Computed values

With r2SCAN+rVV10, we obtain for GaCl3 on the bare rhodium (111) surface (coverage 1.01 per nm², intact) (remark: at best metastable, as a reacted form is lower in r2SCAN+rVV10) a minimum Cl-Rh distance between adsorbate Cl and surface Rh of 2.40 Å, a minimum Ga-Rh distance between adsorbate Ga and surface Rh of 2.38 Å and a maximum change in Ga–Cl bond length upon adsorption of 0.275 Å.